DFT results

| formula | space group | functional | remark | conduction-band effective mass [m₀] |
|---|---|---|---|---|
| Be₂SnGeP₄ | I4̄ | PBEsol+D3 | - | 0.34 |
| Li2SiSeS2 | Cc | DFT-r2SCAN | doubtful | 0.92 |
| Li2ZnGeTe2Se2 | P1 | vdW-DF-C09 | doubtful | 0.56 |
| Rb4Se3S | P3m1 | HLE16 | - | 1.03 |